DFT results

1. hexagonal Pd2Si (No. 189), Fe2P-type, (0001)[-12-10] shear, other stress components relaxed: r2SCAN volume change (at 1.4% shear strain) 0.0 %, volume change (at 3.5% shear strain) 0.2 %, volume change (at 7% shear strain) 0.6 %, volume change (at 10.5% shear strain) 1.5 %, volume change (at 12.2% shear strain) 2.0 %, volume change (at 14% shear strain) 2.6 %
2. Mo (No. 229), ordered Pd-for-Mo substitution (1 per 16 Mo sites), neutral Mo15Pd supercell, space group Pm-3m, uniaxial tension along [100], transverse stresses relaxed: r2SCAN volume change (at 1% tensile strain) 0.4 %, volume change (at 2.5% tensile strain) 1.0 %, volume change (at 5% tensile strain) 2.0 %, volume change (at 7.5% tensile strain) 3.0 %, volume change (at 10% tensile strain) 3.7 %, volume change (at 11.2% tensile strain) 4.0 %